Calculated properties

We ran r²SCAN+rVV10 on a neutral Ba vacancy in Ba2CuGa3Al4 (P-4m2, tetragonal) (supercell size: 30 atoms) and found that its density of states within about 0.4 eV of the Fermi level is 0.366 states/eV per atom.

We ran MS-PBEl on Ag substituting for Rh in Hf2RuRh (Fm-3m, cubic) (1/8 substitution) and found that its density of states within about 0.4 eV of the Fermi level is 0.697 states/eV per atom.

When Be substituting for Cu in PtCu3 (Pm-3m, cubic) (1/24 substitution) is calculated with r²SCAN, the density of states within about 0.4 eV of the Fermi level is 0.373 states/eV per atom.

When HfNbCN (P3m1, trigonal) is calculated with PBEsol, the density of states within about 0.4 eV of the Fermi level is 0.332 states/eV per atom.

When Ge substituting for C (site 1 of 8) in W2MoSi5C8 (R3m) (12.5% Ge) is calculated with WC, the density of states within about 0.4 eV of the Fermi level is 0.398 states/eV per atom.

When As substituting for Ge in ordered Pt2Ge0.5Si0.5 (P4/mmm, tetragonal) (1/4 substitution) is calculated with PBEsol, the density of states within about 0.4 eV of the Fermi level is 0.270 states/eV per atom.

We ran r²SCAN+SOC on a neutral Si vacancy (site 5 of 15) in ordered Sn0.0625Si0.9375 (P3m1, trigonal) (supercell size: 64 atoms) and found that its density of states within about 0.4 eV of the Fermi level is 0.087 states/eV per atom.

We ran WC on neutral N at an interstitial site in TaMo (P4mm, tetragonal) (supercell size: 24 atoms) and found that its density of states within about 0.4 eV of the Fermi level is 0.544 states/eV per atom.

We ran PBEsol on Fe substituting for Ni in Pd3Ni (I4/mmm, tetragonal) (1/8 substitution) and found that its density of states within about 0.4 eV of the Fermi level is 1.438 states/eV per atom, its spin polarisation near the Fermi level is -38.31 %, its net spin moment of the cell is 15.39 μB and its largest spin moment on one atom is 3.273 μB.

When Ag substituting for Pt (next to 8 Al, 1 Cu, 4 Ni and 1 Pt) in Pt2Ni3CuAl6 (Cm) (1 in 6) is calculated with PBEsol, the density of states within about 0.4 eV of the Fermi level is 0.296 states/eV per atom.

We ran r²SCAN on Ta substituting for Ge in A15 triniobium germanide (1/8 substitution) and found that its density of states within about 0.4 eV of the Fermi level is 0.912 states/eV per atom.

We ran vdW-DF3-opt2 on BaPd4Bi2 (P42/mnm, tetragonal) and found that its density of states within about 0.4 eV of the Fermi level is 0.568 states/eV per atom.

We ran vdW-DF3-opt1 on O substituting for N (site 1 of 2) in Zr4N3 (P-1, triclinic) (1/12 substitution) and found that its density of states within about 0.4 eV of the Fermi level is 0.406 states/eV per atom.

We ran HSE06 on beta-MoB (Cmcm) and found that its density of states within about 0.4 eV of the Fermi level is 0.340 states/eV per atom.

We ran PBEsol on O substituting for N (site 3 of 3) in Ti2Nb2CN3 (P4mm, tetragonal) (1/12 substitution) and found that its density of states within about 0.4 eV of the Fermi level is 0.445 states/eV per atom.

When a neutral Au vacancy (next to 8 Au and 4 Zn) in Au5Ag4Zn4 (P-1, triclinic) (supercell size: 26 atoms) is calculated with r²SCAN+SOC, the density of states within about 0.4 eV of the Fermi level is 0.302 states/eV per atom.

We ran r²SCAN+rVV10+SOC on Pb substituting for Ga in ScPd2Ga (Fm-3m) (25% Pb) and found that its density of states within about 0.4 eV of the Fermi level is 0.473 states/eV per atom.

When WRuNi2 (P4/mmm, tetragonal) is calculated with LDA, the density of states within about 0.4 eV of the Fermi level is 0.756 states/eV per atom.

We ran MS1 on PdGa5 (I4/mcm) (remark: doubtful) and found that its density of states within about 0.4 eV of the Fermi level is 0.234 states/eV per atom.

When Ti3C2As (P63/mmc) is calculated with v2-sregTM, the density of states within about 0.4 eV of the Fermi level is 0.429 states/eV per atom.

When CaPd12Sn3 (P4/mmm, tetragonal) is calculated with HSE06, the density of states within about 0.4 eV of the Fermi level is 0.290 states/eV per atom.

When Mo substituting for vanadium in Ti4VGe3 (C2/c, monoclinic) (1/4 substitution) is calculated with PBEsol, the density of states within about 0.4 eV of the Fermi level is 0.851 states/eV per atom.

We ran HISS on a neutral N antisite on the As site (site 1 of 2) in Al4NAs3 (C2, monoclinic) (supercell size: 48 atoms) and found that its density of states within about 0.4 eV of the Fermi level is 0.070 states/eV per atom.

When Ni3InSnS2 (R-3m) is calculated with HSE03, the density of states within about 0.4 eV of the Fermi level is 0.302 states/eV per atom.

We ran rev-vdW-DF2 on ZrTi2V6Mn3 (Immm, orthorhombic) and found that its density of states within about 0.4 eV of the Fermi level is 1.062 states/eV per atom.

We ran PBEsol on ordered Sc3As2Se0.5S0.5 (C2, monoclinic) and found that its density of states within about 0.4 eV of the Fermi level is 0.324 states/eV per atom and its energy of mixing from Sc3As2Se and Sc3As2S in the C2/c structure is 0.780 meV/atom.

When Cu substituting for Mg in Ca2MgNi2 (C2/m, monoclinic) (1/7 substitution) is calculated with PBEsol, the density of states within about 0.4 eV of the Fermi level is 0.517 states/eV per atom.

We ran PBEsol on a neutral Pt vacancy in BaPtBi (P-6m2, hexagonal) (supercell size: 24 atoms) (remark: doubtful) and found that its density of states within about 0.4 eV of the Fermi level is 0.647 states/eV per atom.

When CaCo2B2N (I4/mmm, tetragonal) is calculated with r²SCAN, the density of states within about 0.4 eV of the Fermi level is 0.475 states/eV per atom, the spin polarisation near the Fermi level is -58.66 % and the largest spin moment on one atom is 0.641 μB.

When Na substituting for Hf in Hf2Ge (I4/mcm, tetragonal) (1/16 substitution) is calculated with PBEsol, the density of states within about 0.4 eV of the Fermi level is 0.609 states/eV per atom.

We ran HSE06 on Al4Zr2C5 (C2/m) and found that its density of states within about 0.4 eV of the Fermi level is 0.106 states/eV per atom.

When a neutral Si antisite on the As site in MgRh6SiAs3 (P-6m2, hexagonal) (supercell size: 33 atoms) is calculated with SG4, the density of states within about 0.4 eV of the Fermi level is 0.454 states/eV per atom.